Simulation summary

RuSi (ruthenium monosilicide) (space group Pm-3m, #221), in tension along [221], other stresses relaxed / r²SCAN (remark: past the first instability in r2SCAN) / bond distance r_Ru–Si (bond with the largest elongation, ε_tensile = 7.5%): 2.710 angstrom / bond distance r_Ru–Si (bond with the largest elongation, ε_tensile = 10%): 2.775 angstrom / bond distance r_Ru–Si (bond with the largest elongation, ε_tensile = 12.5%): 2.841 angstrom / bond distance r_Ru–Si (bond with the largest elongation, ε_tensile = 15%): 2.908 angstrom / bond distance r_Ru–Si (bond with the largest elongation, ε_tensile = 17.5%): 2.975 angstrom / bond distance r_Ru–Si (bond with the largest elongation, ε_tensile = 20%): 3.043 angstrom